| Formula | Space group | Theory | Calculated band gap [eV] |
|---|---|---|---|
| monoclinic In2AlPAs2 | Pm | CAM-B3LYP | 3.7 |